DFT results

Calculations on a Re(Hf) center in monoclinic hafnium oxide (space group P2₁/c, no. 14) (overall spin moment 3 μB when the defect charge is -2, 2 μB when it is -3, metastable arrangement when it is -3) with hybrid DFT (HSE06) (remark: one charge is never the lowest (negative U); the spin is unsure; the host also self-traps holes; such values missed their lab check) yield an emission width at 0 K (hole capture at charge -3) of 0.47 eV.
Calculations on vanadium (V, which isn't a vacancy) on Si's site in β-Si3N4 (space group P63/m) (net spin 2 μB at charge -1 and 3 μB at charge -2) with hybrid DFT (HSE06) (remark: such values missed their lab check) yield an emission width at 0 K (hole capture at charge -2) of 0.58 eV.